Computed values

Crystal; Space group; Case; Method; Result
monoclinic Hf2Ir3Ni4; C2/m; using the Hf2Co3Ni4 cell parameters; DFT-r2SCAN; DOS within ~0.2 eV of E_F 0.701 states/eV per atom
hexagonal PtCu15; P-6m2; -; DFT-PBEsol; average volume per atom 11.6 Å³/atom
tetragonal AlTi2BiO6; I4mm; -; DFT-r2SCAN; average volume per atom 13.5 Å³/atom
tetragonal CrFe5Al2; I4/mmm; -2.4% strain applied along the [001] axis; PET-OMat-S (machine-learned potential); "energy relative to the unstrained structure 3.880 meV/atom; tension-positive uniaxial stress -4.720 GPa"
SrAg2S2; I4/mmm; -; PBEsol+D3; E_form -0.95 eV per atom
monoclinic Ga6As3Sb2Bi; C2/m; -; DFT-r2SCAN; E_form 0.01 eV per atom
monoclinic BiSbS3; C2/m; using the BiSbSe3 cell parameters; GW (G0W0 from HSE06); calculated minimum vertical band gap 1.795 eV
monoclinic Sr2LuBiO6; C2/m; biaxial ε_∥ = +1.6%, (010) plane; DFT-PBEsol; "energy relative to the unstrained structure 5.667 meV/atom; average in-plane stress (σ_xx + σ_yy)/2 (tensile > 0) 4.050 GPa"
Cd2AlBiO6; R3; -; DFT-HSE06; "theoretical density 7.910 g/cm3; mean NN distance 2.004 Å; a 5.444 Å; unit-cell parameter c 13.66 Å; average distance from the Al site to its 6 nearest neighbors 1.940 Å"
monoclinic ordered Mg0.25Cd0.75HfN2; C2; -; WC; electron effective mass 0.52 m_e
V2Se; P4/nmm; -; rev-vdW-DF2; calculated energy band gap 0.00 eV
chalcopyrite cadmium tin phosphide; I-42d; +3% biaxial strain in (001), no Poisson relaxation; DFT-PBEsol; "energy relative to the unstrained structure 15.36 meV/atom; average in-plane stress (σ_xx + σ_yy)/2 (tensile > 0) 3.797 GPa"